formula; symmetry; system; functional; calculated bandgap energy [eV]; expt.
hexagonal N1 Ti1 Zr2; No. 194; -; HISS; 0.00; -
orthorhombic As1 Bi1 Sr3; No. 59; (100) facet, 9.6 Å film; sX-LDA; 0.49; -
BaGa; P63/mmc; (11-20) surface, 14.0 Å film; HSE; 0.00; -
Ge3 Rh5; -; slab model of the (100) surface, about 14 Å thick, with Pd for the outermost Rh; HSE; 0.00; -
chalcopyrite AgGaS2; No. 122; (110) facet, 12.0 Å film; HSE06@PBE; 2.75; bulk AgGaS2 (chalcopyrite, I-42d): band gap = 2.73 eV (300 K)
Co4Cu; I4/m; (110) surface, 11.7 Å film; HSE; 0.00; -
triclinic Ca1 Ga2 P4 Sr2; No. 1; -; TPSSh; 1.63; -
monoclinic Al2 Ga1 In1 Mg2 O8; No. 8; -; RS-DDH; 5.29; -